First-principles data

* reaction Ti(N(CH3)2)2Cl* + AlH(CH3)2Cl* → TiH(N(CH3)2)2Cl* + Al(CH3)2Cl* on Al-terminated γ-TiAl(110): RPBE//rev-vdW-DF2 (remark: this method puts whole depositions too far uphill; a bond is so stretched that an adsorbate may be little more than its pieces) ΔE$_r$ (each adsorbed species calculated separately) -0.41 eV
* α-cristobalite SiO$_2$(101) with 4.9 Q³ silanols/nm², C atom (in C8H21HfN2O2; bonded to 2 H, O and C; one of 2 alike) of the adsorbed product of the step O-Hf(NEtMe)3* + glycol → O-Hf(NEtMe)2(OCH2CH2OH)* + HNEtMe (earlier: Hf(NEtMe)4 binds at O-H and loses NEtMe as HNEtMe), at a coverage of 0.61/nm²: HSE06 ΔSCF on r2SCAN+rVV10 geometries (remark: its lab check passed, but had no case like this; the product may have lower forms) BE(C 1s) relative to E$_{vac}$ of the surface prior to adsorption (single-line experimental calibration) 292.42 eV
* nickel monosilicide (space group Pnma, #62), vacancy-mediated W diffusion, substitutional on the Ni site, paired with a Ni vacancy, b < a < c setting: DFT-r2SCAN (remark: not checked against measurements; activation energies built on it missed their lab check) migration barrier E$_m$ (∥ [010]) 2.20 eV, upper bound on the barrier to 3D long-range migration, E$_m$ 2.61 eV, maximum saddle-point energy of the dopant-moving jumps, with the lowest dopant–vacancy pair as zero 2.20 eV
* Mo3Al (space group Pm-3n), interstitial O, under 1 bar each of H2O and H2, if no compound forms: PBEsol on rescaled r2SCAN geometries (remark: not checked against measurements) log10 of the equilibrium concentration of dissolved O in atoms per host atom at 100 °C -34.5, log10 of the equilibrium concentration of dissolved O in atoms per host atom at 400 °C -19.8, log10 of the equilibrium concentration of dissolved O in atoms per host atom at 800 °C -12.8
* gas-phase dissociative ionization e⁻ + Ta(NMe2)4 → Ta(NMe2)3 + NMe2⁺ + 2 e⁻: B2GP-PLYP-D3(BJ)//ωB97X-D3(BJ) (remark: not checked against measurements; a ground state's spin is unsure; the ion is taken intact, though it has a lower isomer) thermochemical threshold E$_{th}$(0 K) 12.43 eV
* OSG network (SiCOH) of composition Si$_{22}$C$_{22}$O$_{33}$H$_{66}$ with as many CH3 groups as silicon atoms, reaction Si-CH3 + NH3 → Si-NH2 + CH4 of one molecule with one Si-CH3 bond, lowest value found among bonds of this type: r2SCAN+rVV10 (remark: this method missed its lab check on reaction energies; the glass is a bond-switching model) overall reaction energy from the separated molecule and glass to the reacted glass and gaseous by-product (negative if exothermic) -0.80 eV
* gaseous TiS⁻, doublet, anion of: titanium monosulfide: ωB97X-D3(BJ) zero-point vibrational energy (ZPVE) 0.033 eV, vibrational constant ω$_e$ 526 cm⁻¹
* sphalerite zinc telluride, Ge on the Zn site, μ$_i$ = μ$_i$(pure element) for every species: DFT-HSE06 (remark: not checked against measurements) midgap formation energy 2.29 eV, q minimizing the formation energy E$_f$(q) at E$_F$ = E$_g$/2 above the VBM 0.00 e, formation energy in the +2 charge state with the Fermi level at the valence band maximum 0.91 eV, formation energy in the +1 charge state with the Fermi level at the valence band maximum 1.43 eV, formation energy in the 0 charge state with the Fermi level at the valence band maximum 2.29 eV, formation energy in the -2 charge state with the Fermi level at the valence band maximum 6.93 eV
* reaction Ru(C2H5)Cp(CO)2* → Ru(C2H5)Cp(CO)* + CO* on Ru(0001) precovered with 1.3 (Cp) per nm², cell cross-section 1.59 nm^2: rev-vdW-DF2 (remark: this method missed its lab check on clean surfaces' barriers) intrinsic activation energy of the surface step, from the adsorbed reactant 0.04 eV, energy of the activated complex relative to the reactant in the gas phase -2.70 eV, change in transition-state energy from the clean surface, with both energies relative to the gas -0.02 eV
* gaseous MnOBr2, name: dibromooxomanganese: ωB97M-V//ωB97X-D3(BJ) (remark: not checked against measurements; spin-contaminated) IE_v 10.68 eV, adiabatic electron affinity EA_ad 3.77 eV, VDE of the anion 4.57 eV
* a-GaZnO (Ga:Zn = 1:2), O atom (bonded to 3 Ga; 2.86 Å from the defect) at an O vacancy (charge 0; the missing O was bonded to 2 Ga and 1 Zn; nearest metals Ga at 1.6 Å, Ga at 1.6 Å, Zn at 2.9 Å, Zn at 3.4 Å and Zn at 3.4 Å): HSE06 on r2SCAN geometries (remark: such values missed their lab check; a learned potential made the glass; includes a lasting rearrangement of the glass) C_Q(¹⁷O) 5.33 MHz
* B-tantalum pentoxide, Zn on the Ta site, μ$_i$ = μ$_i$(pure element) for every species: DFT-HSE06 (remark: a hybrid suits this metal reservoir poorly; not checked against measurements) midgap formation energy 7.85 eV, q minimizing the formation energy E$_f$(q) at E$_F$ = E$_g$/2 above the VBM -3 e, formation energy in the +2 charge state with the Fermi level at the valence band maximum 6.86 eV, formation energy in the +1 charge state with the Fermi level at the valence band maximum 8.42 eV, formation energy in the -3 charge state with the Fermi level at the valence band maximum 14.99 eV